Calculated properties

[HSE06] cubic In2O3, Zn substituting for In neighboring Mg substituting for In (Zn_In–Mg_In), charge -1, spin 1/2, on the In site with 6 O at a mean 2.18 Å and the In site with 6 O at a mean 2.19 Å, about C1 symmetry, nucleus: In with 6 O at 2.14 to 2.26 Å, 2.26 Å from the atom with the most spin (remark: this charge is never the stable one; the isotropic part lacks core polarization): ¹¹⁵In HFC tensor principal value closest to zero = -54.9 MHz, principal ¹¹⁵In hyperfine coupling constant of intermediate magnitude = -56.7 MHz, largest-magnitude principal value of the ¹¹⁵In hyperfine tensor = -63.3 MHz